Computed values

Crystal; Symmetry; Case; Functional; Mean density of states in a window of roughly ±0.4 eV centred on E_F [states/eV per atom]
Ba4PtPdBr2; P2/m; Vac_Pd^×, supercell of 32 atoms; GGA-PBEsol; 0.557
A15 V3Sb; -; Ge_Sb, 1 out of 8; GGA-PBEsol; 0.944